First-principles data

| Compound | Space group | Case | Theory | Remark | Result |
|---|---|---|---|---|---|
| intermetallic HfCoAl | P-62m | - | DFT-PBEsol | - | atomic volume 15.0 Å3/atom |
| CsBF4 | Pnma | (0 0 1) slab, t_film = 11.5 Å | DFT-PBEsol | - | E_surf 0.09 J/m^2 |
| Rb3KSn2I12 (rubidium potassium tin iodide) | P1 | - | MACE-MPA-0 (machine-learned potential) | - | atomic volume 46.0 Å3/atom |
| CsInBr3 (cesium indium bromide) | R-3 | neutral cesium vacancy defect, 30 atoms per supercell, pure elements as reference | MACE-MPA-0 (machine-learned potential) | - | E_form 3.52 eV |
| Na3SeH | Pm-3m | - | DFT-PBEsol | - | bulk modulus 28 GPa |
| TaNb4C5 (tantalum niobium carbide) | R-3m | neutral carbon vacancy defect (site 2 of 3), 40-atom supercell | BEEF-vdW | - | DOS near EF (about ±0.4 eV) 0.380 states/eV per atom |
| intermetallic MgSc4AgZn2 | R-3m | (11-20) slab, t_film = 7.2 Å | HSEsol | doubtful: it includes the strain energy of another functional's geometry | E_surf 1.42 J/m^2 |
| CaNbIr2Al | I-4m2 | (100) surface, 4.1 Å film | SevenNet-0 (machine-learned potential) | - | E_surf 1.22 J/m^2 |